Task: estimate the r2SCAN+rVV10 result for K₂O₂Pd (space group #71).
Answer: density 4.56 g/cc, energy above the convex hull of competing phases -88 meV per atom and cohesive energy 3.63 eV per atom
Measurements on it find a density of 4.436 g/cm³ (X-ray density, X-ray diffraction).

Q: What does r2SCAN+rVV10 give for Pb2OSe (space group Pmmn)?
A: The density is 8.35 g/cc, the energy above the convex hull of competing phases is 82 meV per atom and the cohesive energy is 3.83 eV per atom.

Task: estimate the r²SCAN result for rock-salt zirconium nitride.
Answer: density 7.25 g/cc, cohesive energy 7.17 eV per atom and electronic DOS g(EF) 0.33 per eV per atom
In the lab, ZrN (Fm-3m) shows a density of 7290 kg/m³, or 7.29 g/cm³ (theoretical, fully dense) and a cohesive energy of 7.51 eV per atom (cubic, atomization energy from thermochemical data at 298 K).

Task: estimate the r2SCAN+rVV10 result for NaSbTe₂ (space group #166).
Answer: density 5.33 g/cc, energy above the convex hull of competing phases -31 meV per atom and cohesive energy 2.75 eV per atom
Experiment gives NaSbTe2 (cubic, Fm-3m) a density of 5.24 g/cm³ (calculated from lattice parameters; quenched, metastable).